Calculated properties

crystal & symmetry & functional & valence-band spin splitting [meV] & spin splitting of the conduction band [meV] \\
\hline
C$_{15}$H$_{18}$O$_{3}$ & C2 & r2SCAN+SOC & 0.00 & 0.00 \\
Nb2O2(SO4)3 & Pna21 & r2SCAN+SOC & 0.00 & 0.00 \\